Crystal, Space group, Case, Theory, Remark, Result
4H-SiC, P63mc, "N on C's site next to Si on C's site, 4H polytype, charge 0, spin 1/2, on the hexagonal site of C and the quasi-cubic site of C, about Cs symmetry, nucleus: C with 4 Si at 1.88 to 1.89 Å, 5.26 Å from the atom with the most spin", r2SCAN on HSE06 geometries, this charge is never the stable one, Voronoi spin population of the atom 0.004 electrons
m-hafnium(IV) oxide, -, "Sn_Hf–S_O center, charge +1, spin 1/2, on the O site with 3 Hf at a mean 2.08 Å, about C1 symmetry, nucleus: Hf with 6 O at 2.06 to 2.18 Å and 1 S at 2.48 Å, 2.48 Å from the atom with the most spin", HSE06 hybrid DFT, this charge is never the stable one, Voronoi spin population of the atom -0.002 electrons; PAW-sphere p spin population of the atom -0.001 electrons; d contribution to the site's PAW-sphere spin magnetisation -0.003 electrons